Simulation summary

AlCrLa₃S₇ (P6₃), neutral V_S defect (site 3 of 3), 24-atom cell; PBEsol+DMFT; max. long-lived d moment (PM state) 3.944 Bohr magnetons; largest equal-time local magnetic moment of any d shell 4.052 Bohr magnetons